Calculated properties

Co, (001) film, about 12 Å thick, with Ni for the outermost Co by GGA-PBE -> density of states within about 0.2 eV of the Fermi level 1.267 states/eV per atom, spin polarisation near the Fermi level -75.00 %, largest spin moment on one atom 1.768 μB
(100)-oriented TaNbAsP surface [Imm2, #44], d_slab = 8.4 Å by GGA-PBE -> density of states within about 0.2 eV of the Fermi level 0.672 states/eV per atom
Ti, thin film exposing the (10-10) face, approx. thickness 14 Å, Ta instead of the outermost Ti by LDA -> density of states within about 0.2 eV of the Fermi level 1.244 states/eV per atom, largest spin moment on one atom 0.000 μB
(110)-oriented IrRh surface [Pmmm, #47], d_slab = 8.9 Å by GGA-PBE -> density of states within about 0.2 eV of the Fermi level 1.393 states/eV per atom
Ta [Im-3m] by GGA-PBEsol -> density of states within about 0.2 eV of the Fermi level 1.308 states/eV per atom, mean Fermi velocity 6.102 10⁵ m/s
(010)-oriented TiSi surface [Cmmm, #65], d_slab = 12.7 Å by GGA-PBEsol -> density of states within about 0.2 eV of the Fermi level 0.679 states/eV per atom
(001)-oriented TiN surface, d_slab = 4.2 Å by GGA-PBEsol -> density of states within about 0.2 eV of the Fermi level 0.538 states/eV per atom
(10-10)-oriented Sn3PtTe8 surface [P-3m1, #164], d_slab = 7.4 Å by GGA-PBE -> density of states within about 0.2 eV of the Fermi level 0.377 states/eV per atom
(010)-oriented HfTi2N3 surface [Immm, #71], d_slab = 4.4 Å by GGA-PBE -> density of states within about 0.2 eV of the Fermi level 0.590 states/eV per atom
(11-20)-oriented AlZr surface [P-6m2, #187], d_slab = 7.7 Å by GGA-PBE -> density of states within about 0.2 eV of the Fermi level 0.797 states/eV per atom
(001)-oriented Pt surface, d_slab = 17.9 Å by GGA-PBE -> density of states within about 0.2 eV of the Fermi level 1.935 states/eV per atom
(100)-oriented ZrGa3 surface [I4/mmm, #139], d_slab = 3.9 Å by vdW-DF-cx -> density of states within about 0.2 eV of the Fermi level 0.750 states/eV per atom
(010)-oriented PtNi2Al3 surface [Cmmm, #65], d_slab = 12.3 Å by GGA-PBE -> density of states within about 0.2 eV of the Fermi level 0.400 states/eV per atom
Zr3C2N [P-31m], (10-10) surface, 14.6 Å film by GGA-PBEsol -> density of states within about 0.2 eV of the Fermi level 0.413 states/eV per atom
(11-20)-oriented Si2CGe surface [R3m, #160], d_slab = 10.0 Å by revPBE (remark: doubtful) -> density of states within about 0.2 eV of the Fermi level 0.322 states/eV per atom
CrFeB2 [Pmc21], (010) surface, 12.2 Å film by GGA-PBEsol -> density of states within about 0.2 eV of the Fermi level 0.710 states/eV per atom, spin polarisation near the Fermi level 12.03 %, largest spin moment on one atom 1.539 μB
LaSbTe [P4/nmm], (100) surface, 6.5 Å film by GGA-PBEsol (remark: doubtful) -> density of states within about 0.2 eV of the Fermi level 0.771 states/eV per atom
W4Re [R-3m, #166] by GGA-PBEsol -> density of states within about 0.2 eV of the Fermi level 0.657 states/eV per atom
(0001)-oriented hexagonal Ni3Sn surface, d_slab = 8.5 Å by GGA-PBEsol (remark: doubtful) -> density of states within about 0.2 eV of the Fermi level 0.972 states/eV per atom
(110)-oriented ZrSi2 surface [Fddd, #70], d_slab = 6.6 Å by GGA-PBE -> density of states within about 0.2 eV of the Fermi level 0.596 states/eV per atom
rock-salt LaP [Fm-3m], (110) surface, 12.7 Å film by GGA-PBEsol (remark: doubtful) -> density of states within about 0.2 eV of the Fermi level 0.179 states/eV per atom
WMoSi4 [C2/m], (100) surface, 15.7 Å film by GGA-PBE -> density of states within about 0.2 eV of the Fermi level 0.310 states/eV per atom
Co3Pd [Imm2, #44] by GGA-PBEsol -> density of states within about 0.2 eV of the Fermi level 0.895 states/eV per atom, mean Fermi velocity 3.381 10⁵ m/s, spin polarisation near the Fermi level -68.95 %, largest spin moment on one atom 1.845 μB
hcp Rh by LDA -> density of states within about 0.2 eV of the Fermi level 1.724 states/eV per atom